Computed values

DFT (r2SCAN) gives an orthorhombic SiP<sub>4</sub>O<sub>12</sub>(001) slab [Pbcn, no. 60] a surface formation energy of 0.5 J/m².